Crystal; Symmetry; Case; Functional; Remark; Result
In₆NAs₅; Cm; Sn replacing As (site 2 of 3), 1 of 15 replaced; PBEsol; -; "lattice parameter along the a axis 7.176 angstrom; b-axis length 12.59 angstrom; unit-cell parameter c 7.244 angstrom; mean dopant-site bond length (CN = 4) 2.752 angstrom; change in average atomic volume 1.246 %"
PtPd₁₂In₃; P4/mmm; Hg replacing In (site 1 of 2), 1 of 6 replaced; mBEEF; -; substitution energy E_sub 1.48 eV
Mg2SeTe; P4/mmm; (110) surface, 8.6 Å film; HSE06; -; "mean nearest-neighbour (NN) spacing 2.754 angstrom; distance between the top and bottom atomic planes of the slab 6.294 angstrom; smallest interatomic separation 2.586 angstrom"
Mg4La2RhAg; Amm2; K substituting for La (13-fold site), 1 in 8; r²SCAN+SOC; -; mean density of states in a window of roughly ±0.4 eV centred on EF 0.572 states/eV per atom
HgZn₆S₅Se₂; R3m; neutral Se-on-S antisite (site 2 of 5), 42-atom host supercell; r2SCAN; -; "average nearest-neighbor outward relaxation at the defect site 0.085 angstrom; max. displacement of host atoms 0.086 angstrom"
Hf₅CrN₆; P2/m; neutral Hf vacancy defect (site 1 of 3), 24-atom host supercell; r2SCAN; -; "mean density of states in a window of roughly ±0.4 eV centred on EF 0.256 states/eV per atom; spin polarisation in the vicinity of the Fermi level 1.30 %; cell spin magnetic moment 4.89 μ_B; largest single-site spin moment (m_max) 2.380 μ_B"
Sc2RhGa3; P63/mmc; (10-10) surface, 13.6 Å film; r2SCAN; -; work function Φ 3.49 eV
Co2Pt6Ni; Fmmm; -; PBEsol; -; calculated bandgap energy 0.00 eV
La₃YBi₂Sb₂; Cmmm; -; sX-LDA; -; mean density of states in a window of roughly ±0.4 eV centred on EF 0.135 states/eV per atom
Al; P31m; neutral vacancy (site 1 of 4), 54-atom host supercell; r2SCAN; -; mean density of states in a window of roughly ±0.4 eV centred on EF 0.423 states/eV per atom
CoTcCl₆; P3̄1m; neutral Cl vacancy defect, pure-element reservoirs, 24-atom supercell; rVV10; doubtful; defect formation energy 2.26 eV
gamma-Ge₃N₄; -; -; r2SCAN; -; average volume per atom 9.9 Å³/atom